{"compound": "m-HfO2 (111) slab in vacuum (P21/c, 5 cation layers)", "system": "with 3 HCl taken up on each face per 49 Å² cell", "method": "one-shot HSE06 on r2SCAN+rVV10 orbitals and geometries", "remark": "not checked against measurements; sensitive to the arrangement of H; the k-mesh can miss a band edge", "mean electron affinity χ of the two faces, referenced to the bulk conduction band minimum [eV]": 4.04}
{"compound": "oxidative addition reaction CoH(PF3)3 + CH4 → CoH2(CH3)(PF3)3 in the gas phase", "method": "ωB97M-V//ωB97X-D3(BJ)", "remark": "this method missed its lab check on transition metals' reaction enthalpies; the path may end in a higher isomer of the product", "heat of reaction ΔH at 298 K [kJ mol⁻¹]": 8.9, "molar Gibbs energy change on reaction at 100 °C and a pressure of 1 bar [kJ mol⁻¹]": 68.1, "molar Gibbs energy change on reaction at 200 °C and a pressure of 1 bar [kJ mol⁻¹]": 83.7, "molar Gibbs energy change on reaction at 300 °C and a pressure of 1 bar [kJ mol⁻¹]": 99.0, "molar Gibbs energy change on reaction at 400 °C and a pressure of 1 bar [kJ mol⁻¹]": 114.0}